First-principles data

| Crystal | Symmetry | Method | Remark | Result |
|---|---|---|---|---|
| KMg4Sb3 | R-3m | PBEsol | doubtful | static relative permittivity 14.6 |
| LaSrNaBr6 | P3, no. 143 | MACE-MPA-0 (machine-learned potential) | - | elastic stiffness constant C44 18.08 GPa; isotropic Poisson ratio (VRH) 0.304; longitudinal acoustic velocity (polycrystalline average) 3.245 km s⁻¹; shear sound speed (polycrystalline) 1.723 km s⁻¹; Debye temperature from elastic constants 184.9 K |
| YSrBaAsO6 | F-43m, no. 216 | r²SCAN+D3(BJ)-ATM | - | calculated energy band gap 4.43 eV |
| L12 InNi3 | - | rVV10 | - | net magnetic moment μ 0.18 μB/atom |